With PBEsol, we obtain for Zr<sub>3</sub>CN<sub>2</sub> (Immm) an electronic density of states near the Fermi level (within about 0.2 eV) of 0.286 states/eV per atom, a VRH shear modulus G of 171.2 GPa, a VRH Young's modulus of 420.7 GPa, an orientationally averaged unscreened plasma frequency of 6.860 eV, a ρ<sub>0λ</sub> averaged over transport directions of 9.333 10⁻¹⁶ Ω m² and a polycrystalline Poisson's ratio ν (Hill average) of 0.228.